[HSE06+BSE] Na2Sb2Se3S in Pm: median ħω of optical transitions = 3.202 eV
[SevenNet-0 (machine-learned potential)] BaSn2F5I in Pmma, point defect V_Ba^{×}, 36-atom cell, μi = μi(pure element): ΔEf = 6.77 eV
[HSE06+D3(BJ)] Zr2PtS6 in P-3m1, point defect Bi_Pt, 1 out of 4: calculated maximum gap around the Fermi energy = 0.712 eV, calculated gap between the highest occupied and lowest unoccupied levels = 0.000 eV
[DFT-LDA] VW3Se8 in Pmm2: density of states within about 0.4 eV of the Fermi energy = 0.327 states/eV per atom